Q: What does r2SCAN give for interstitial C in YHf3N4 in P63/mmc?
A: The change in total magnetic moment of the cell on adding one C atom is 0.00 Bohr magnetons.

Q: What does r2SCAN+rVV10 give for BeAl₂SiN₄ in Pc?
A: The elastic shear modulus is 151 GPa and the elastic modulus (E) is 370 GPa.

Q: What does r2SCAN give for Ti₃P in Cmcm?
A: The atomic volume is 15 Å3/atom.

Q: What does HSE06 give for La15BiGa16O48 in R32?
A: The formation enthalpy is -2.7 eV atom⁻¹.

Task: estimate the r2SCAN result for Rb₂LiYF₆ in Fm3̄m.
Answer: elastic shear modulus 20 GPa and elastic modulus (E) 52 GPa

Task: estimate the r2SCAN result for Re2N in P63/mmc (remark: with spin-orbit coupling).
Answer: formation energy with respect to competing phases 55 meV/atom

Q: What does HSE06 give for Ba₂Sb₂O₇ in Imma?
A: The theoretical band gap is 2.9 eV.

Q: What does r2SCAN give for the (011̄) face of Be₈PbSn₇As₁₂P₄ in P1?
A: The surface energy γ is 0.9 J/m^2.

Task: estimate the r2SCAN result for Gd₁₁YAl₂₀O₄₈ in F222.
Answer: bulk modulus B 185 GPa

Q: What does r2SCAN give for CrTa₁₁N₁₂ in C2?
A: The elastic shear modulus is 236 GPa and the elastic modulus (E) is 576 GPa.

Task: estimate the r2SCAN result for the (102) face of Ti₂GaGe₃ in Amm2.
Answer: surface energy γ 1.4 J/m^2

Task: estimate the r2SCAN result for full-Heusler Ni₂HfSn in Fm3̄m.
Answer: bulk modulus B 170 GPa